First-principles data

triclinic TaNb5AsP5 in P1, #1, neutral P self-interstitial (P_i), supercell size: 48 atoms by r2SCAN meta-GGA -> largest shift of a host atom 0.318 Å
CsBaIrH6 in F-43m, neutral Ba interstitial, 72-atom cell by DFT (PBEsol) -> largest shift of a host atom 0.228 Å
monoclinic Ge3Si5C6 in Cm, #8, neutral missing Si atom (v_Si) (site 4 of 5), supercell size: 42 atoms by r2SCAN meta-GGA -> largest shift of a host atom 0.590 Å
Sn8Ge7Si in P3m1, neutral Sn interstitial, 48-atom cell by r2SCAN meta-GGA -> largest shift of a host atom 2.040 Å
monoclinic InAl7P4As4 in Pm, #6, neutral Al self-interstitial (Al_i), supercell size: 32 atoms by r2SCAN meta-GGA -> largest shift of a host atom 0.176 Å
HgZnTe2 in C222, neutral Te interstitial, 24-atom cell by r2SCAN meta-GGA (remark: doubtful: the cell may not be fully relaxed) -> largest shift of a host atom 1.940 Å
tetragonal Rh2PdZn3 in P4/mmm, #123, neutral H interstitial defect (H_i), supercell size: 24 atoms by r2SCAN meta-GGA -> largest shift of a host atom 0.095 Å
Zr7In in Fm-3m, neutral Zr interstitial, 32-atom cell by r2SCAN meta-GGA -> largest shift of a host atom 1.457 Å
Ti7MoCN3 in Cm, neutral Mo interstitial, 36-atom cell by r2SCAN meta-GGA -> largest shift of a host atom 1.002 Å
triclinic V2Pt3Se5Te5 in P1, #1, neutral Te self-interstitial (Te_i), supercell size: 30 atoms by r²SCAN+D3(BJ) -> largest shift of a host atom 1.596 Å
trigonal platinum dibismuthide in P-3m1, #164, neutral O interstitial defect (O_i), supercell size: 27 atoms by DFT (PBEsol) -> largest shift of a host atom 0.591 Å
tetragonal PbCdZn6Se8 in P-42m, #111, neutral Li interstitial defect (Li_i), supercell size: 32 atoms by r2SCAN meta-GGA -> largest shift of a host atom 0.121 Å
tetragonal Sr3Pt4Zn4 in I-42m, #121, neutral C interstitial defect (C_i), supercell size: 33 atoms by r2SCAN meta-GGA -> largest shift of a host atom 0.285 Å
rhombohedral CdSn3Se4 in R-3m, #166, neutral Cu interstitial defect (Cu_i), supercell size: 32 atoms by r2SCAN meta-GGA -> largest shift of a host atom 0.316 Å
rhombohedral Cd5Zn3Se2Te6 in R3m, #160, neutral Se self-interstitial (Se_i), supercell size: 48 atoms by r2SCAN meta-GGA -> largest shift of a host atom 1.550 Å
orthorhombic Hf3ZrO8 in Amm2, #38, neutral missing O atom (v_O) (site 4 of 6), supercell size: 24 atoms by HSE06 hybrid DFT -> largest shift of a host atom 0.074 Å